Computed values

According to SCAN, a sheet of ZrS2 (two layers, turned 180°, S over a deeper S) has an ionization potential of 6.71 eV.

According to PBE+D3(BJ), a sheet of Ga2SeS (two layers, parallel, S over Se) (remark: doubtful) has an ionization potential of 5.52 eV.

According to rSCAN, a two-dimensional crystal of NiBr2 (bilayer, 180° twist, Br above subsurface Br) has an ionization potential of 6.61 eV.

According to r2SCAN+D3(BJ), a two-dimensional crystal of InGaSe2 (double layer, interlayer rotation 180°, Se at the Ga top site) (remark: doubtful) has an ionization potential of 5.60 eV.

At the LDA level, a two-dimensional crystal of BiSbSeTe2 (parallel-stacked bilayer, Te on top of Sb) (remark: doubtful) shows an ionization potential of 5.25 eV.

At the revPBE+D3(BJ) level, a two-dimensional crystal of GaSe shows an ionization potential of 5.77 eV.

At the GGA-PBEsol level, a two-dimensional crystal of MoSeTe (remark: doubtful) shows an ionization potential of 4.79 eV.

At the LDA level, a two-dimensional crystal of Sb2Se2Te (double layer, interlayer rotation 180°, Se at the Te top site) shows an ionization potential of 5.23 eV.